| Compound | Symmetry | Case | Method | Result |
|---|---|---|---|---|
| Co2Al5 | P63/mmc | - | OFR2 | mean density of states in a window of roughly ±0.4 eV centred on EF 0.278 states/eV per atom |
| Pd (palladium) | Fm-3m | Sb_{Pd}, 1 in every 27 substituted | r2SCAN-L | mean density of states in a window of roughly ±0.4 eV centred on EF 1.518 states/eV per atom |
| BaSbO3 | R-3 | - | SevenNet-0 (machine-learned potential) | bulk elastic modulus 128 GPa |
| GaGe2Bi | I-42d | Al_{Ge}, 1 in every 16 substituted | DFT-PBEsol | substitution energy E_sub 0.31 eV |